At the DD-PBE0 on HSE06 geometries level, a substitutional osmium impurity at the titanium site in tetragonal SrTiO3 in I4/mcm (charge +2, spin 1, about C1 symmetry, nucleus: Sr with 12 O at 2.66 to 2.88 Å, 3.42 Å from the atom with the most spin, mean of 2 alike) (remark: some of the distortion may be the host's own; the isotropic part lacks core polarization) shows a strontium-87 Fermi-contact hyperfine coupling of -0.65 MHz and a b(⁸⁷Sr) (hyperfine convention A∥ = a + 2b) of -0.13 MHz.
According to rev-vdW-DF2, bulkward diffusion of N at Co(0001) (ferromagnetic) (weakest-bound of 2 N adatoms per supercell (4.2 atoms/nm²), from its preferred subsurface site in the top 2.15 Å to its preferred site 2.15 to 4.3 Å below the surface, others still adsorbed) (remark: not checked against measurements) has an E_a (overall, without ZPE) of 1.47 eV, a ZPE(TS) − ZPE(IS) of -0.01 eV and a frequency prefactor evaluated at 300 °C of 7.4e+12 s⁻¹.
At the HSE06 on r²SCAN geometries level, In-site Mn impurity at the Lomer edge dislocation with P core in InP in F-43m (Burgers vector 1/2⟨110⟩, line along ⟨110⟩, glide plane (001), core structure: 5/7 ring, one defect per 16.7 Å of line) (remark: the same calculation in r2SCAN missed its lab check in Si; the crystal between the cell's cores is strongly sheared) shows a dislocation binding energy of the defect with charge 0, positive if attractive of 0.44 eV.
According to G0W0@ωB97X-D3(BJ)//ωB97X-D3(BJ), gaseous BBr3(SMe2) (name: tribromo(dimethyl sulfide)boron) (remark: not checked against measurements) has a binding energy of occupied level 13, counted from the highest, with levels of like energy grouped of 21.4 eV, a binding energy of occupied level 14, counted from the highest, with levels of like energy grouped of 23.3 eV, a binding energy of occupied level 15, counted from the highest, with levels of like energy grouped of 23.4 eV, a binding energy of occupied level 16, counted from the highest, with levels of like energy grouped of 23.9 eV, a binding energy of occupied level 17, counted from the highest, with levels of like energy grouped of 24.4 eV and a binding energy of occupied level 18, counted from the highest, with levels of like energy grouped of 26.9 eV.
According to ωB97M-V/C-PCM//B3LYP-D4, the aqueous-phase Ge–Ge cleavage reaction of Ge(OH)F2-GeH3 (a cluster model for Ge) with F⁻ (3 additional explicit water molecules, 1 M etchant, associative mechanism) (remark: this method missed its lab check) has a Gibbs free energy of association of the separated reactants into the reactant complex at 25 °C of 20.2 kJ/mol, a Gibbs energy of the first transition state relative to the separated reactants (Ge-F forms and Ge-O forms, 25 °C) of 79.7 kJ/mol, a ΔG of the first intermediate (adduct) vs. separated reactants at 25 °C of 13.3 kJ/mol, a G(TS2) − G(separated reactants) for the Ge–Ge bond-breaking step at 25 °C of 121.5 kJ/mol, a G_rel of intermediate 2 after bond scission and attachment of a new group to the center (25 °C, reference: separated reactants) of 98.6 kJ/mol and a G_rel of the 3rd TS (2 H transfers, T = 25 °C, separated reactants as reference) of 103.4 kJ/mol.
According to optB88-vdW//rev-vdW-DF2, the splitting of surface-bound HCOOH into surface-bound COOH and H on the rhodium (111) surface already carrying 1.9 cyclopentadienyl ligands per square nanometer (periodic surface cell of 1.57 square nanometres) (remark: the same calculation in rev-vdW-DF2 missed its lab check on clean surfaces' barriers; the clean surface's cell may differ in width; the clean surface's value is doubtful) has a ΔΔE_TS (covered − clean, each vs. gas phase) of 0.02 eV.
According to HSE06 on r²SCAN geometries, an In atom (bonded to 6 O; 2.83 Å from the defect) at interstitial H (charge +1; as a hydroxyl; nearest metals Ga at 2.3 Å, Zn at 2.4 Å, Zn at 2.4 Å, Ga at 2.7 Å and Zn at 2.7 Å) in a-InGaZnO (In:Ga:Zn = 1:3:2) (remark: such values missed their lab check, which had only other elements; a learned potential made the glass) has a C_Q (e²qQ/h) of ¹¹⁵In of -279 MHz.
According to r²SCAN+rVV10, the reaction GeCl4(g) + H* → GeCl3* + HCl(g) (exchange with a surface group; the two bonds swap partners) at a surface Ge atom next to Ge on H-covered Si(001)-2×1 (2.36 nm² cell) has a shift in the cell's dipole toward the vacuum after the step and purge of any gaseous product, referenced to the pre-step surface of -0.43 e Å.
According to harmonic transition-state theory on optB88-vdW//rev-vdW-DF2, the reaction CoCp(CO)2* → Co(cyclo[CCHCHCHCH])(CO)2* + H* on Co/Si-terminated CoSi(100) precovered with 2.6 N(CH3)2 per nm² (1.56 nm² cell) (remark: the same calculation in rev-vdW-DF2 missed its lab check on clean surfaces' barriers; may be too fast, as any rise to the separated fragments isn't counted) has a base-10 logarithm of the reaction probability per incident gas molecule at 300 °C, if not blocked by the layer of 0.0.
According to r²SCAN, an O atom (bonded to 1 In and 2 Ga; 3.02 Å from the defect) at an O vacancy holding two H (charge +2; as one H on metal and a hydroxyl; the missing O was bonded to 1 In and 2 Ga; nearest metals Ga at 1.8 Å, In at 2.2 Å, Ga at 2.5 Å, Ga at 3.4 Å and Ga at 3.8 Å) in a-InGaZnO (In:Ga:Zn = 2:3:1) (remark: not checked against measurements; a learned potential made the glass; without the cell's charged background, about 0.2 eV higher per unit of positive charge; with the core hole its sign may differ) has an initial-state chemical shift of the O 1s binding energy from its mean in the defect-free film of 0.43 eV and an initial-state ΔBE(O 1s) vs. the same atom without the defect of 0.06 eV.
According to LDA on r²SCAN+rVV10 geometries, a freestanding (100)-oriented nonpolar Pbcn Hf0.5Zr0.5O2 thin film with a thickness of 6 cation layers (Miller indices referred to a 4.9 × 5.7 × 5.2 Å cell, alternating Hf and Zr planes, clean surface) (remark: not checked against measurements; it may have no barrier to the lower form; only metastable) has a surface energy γ (mean of both faces) of 2.06 J/m², an E − E(bulk monoclinic P21/c) of 829.6 meV per cation and an absolute electrostatic potential energy difference between the vacuum regions on either side of the slab of 0.00 eV.
According to harmonic transition-state theory on rev-vdW-DF2, splitting of Mo(CH2CHCHCH2)(CH2CHCCH2)* into co-products Mo(CH2CHCHCH2)* and CH2CHCCH2* on the (110) face of molybdenum (remark: this method missed its lab check on barriers) has a lg(k_fwd/s⁻¹) at 200 °C of 5.9, a lg(k_fwd/s⁻¹) at 300 °C of 7.2, a lg(k_fwd/s⁻¹) at 400 °C of 8.2 and a log10 of the reverse rate constant in s⁻¹ at 300 °C, per site at unit coverages of 3.8.